First-principles data

| compound | space group | case | theory | remark | energy of substitution [eV] |
|---|---|---|---|---|---|
| Rb2MgCdF6 | P4/mmm | Al substituting for Cd, 1 in 4 | hybrid DFT (HSE06) | doubtful: it includes the strain energy of another functional's geometry | -2.04 |
| Na2Ge3P3 | No. 2 | Ca replacing Na (12-fold site), 1-in-8 replacement | SCAN | doubtful: it includes the strain energy of another functional's geometry | -0.25 |
| ordered Cd0.2Hg0.4Zn0.4Te | No. 1 | Al replacing Zn (site 2 of 2), 1-in-6 replacement | BLYP | doubtful: it includes the strain energy of another functional's geometry | 0.09 |
| ZrTi2NiSi4 | No. 6 | W replacing Zr, 1-in-4 replacement | r²SCAN+rVV10 | - | 1.76 |
| Pb5Zn5Se8Te2 | P1 | S substituting for Se (site 8 of 8), 1 in 16 | hybrid DFT (HSE06) | doubtful: it includes the strain energy of another functional's geometry | 0.08 |
| SrZn4Si3 | No. 123 | Ba replacing Sr, 1-in-4 replacement | r²SCAN-L | doubtful: it includes the strain energy of another functional's geometry | -0.08 |
| NbMoRuC | P-6m2 | Ta substituting for Nb, 1 in 8 | DFT-PBEsol | - | -0.14 |
| B11 TiCu | - | Ta replacing Ti, 1-in-16 replacement | hybrid DFT (HSE06) | - | 0.28 |
| Fr3K2AgSb2 | No. 166 | P replacing Sb, 1-in-8 replacement | BEEF-vdW | doubtful: it includes the strain energy of another functional's geometry | 0.77 |
| TaNbMo2C2 | P3m1 | W substituting for Ta, 1 in 4 | optB88-vdW | doubtful: it includes the strain energy of another functional's geometry | 0.98 |
| CaAl2O4 | No. 11 | Na replacing Al (site 1 of 2), 1-in-8 replacement | GAM | doubtful: it includes the strain energy of another functional's geometry | 6.64 |
| CaV2O6 | No. 12 | W replacing vanadium, 1-in-6 replacement | GAM | doubtful: it includes the strain energy of another functional's geometry | 1.09 |
| In2GaSb3 | C2/m | Zn substituting for Ga, 1 in 4 | hybrid DFT (HSE06) | - | 0.09 |
| CaMg8Pd4 | No. 12 | Ag replacing Pd, 1-in-8 replacement | r²SCAN+D3(BJ)-ATM | - | 1.09 |
| La3CuSiSe7 | No. 173 | Br replacing Se (site 2 of 3), 1-in-14 replacement | DFT (r2SCAN) | - | 1.04 |
| MgO | No. 72 | S replacing O (site 1 of 3), 1-in-24 replacement | DFT (LDA) | doubtful: it includes the strain energy of another functional's geometry | 4.93 |